MgNbOsGa (1 1 0) surface in F-43m, 15.5 Å film
functional: r2SCAN meta-GGA
surface energy: 2.00 J/m2

NbNi2Al5 in I4/mmm
functional: MACE-MPA-0 (machine-learned potential)
shear modulus (Hill average): 92.94 GPa
Young's modulus (Hill average): 231.0 GPa
elastic constant C11: 244.6 GPa
elastic constant C12: 78.32 GPa
elastic constant C13: 107.8 GPa
elastic constant C33: 279.6 GPa

TaPtCuZn (1 1 0) surface in F-43m, 8.7 Å film
functional: DFT (PBEsol)
work function: 4.64 eV

KNaCd2Sb2 in P-3m1
functional: DFT-LDA
remark: doubtful: it includes the strain energy of another functional's geometry
formation energy: -0.33 eV/atom